First-principles data

According to HSE06 hybrid DFT, YCoRh₂C in P4/mmm has a calculated band gap of 0.00 eV.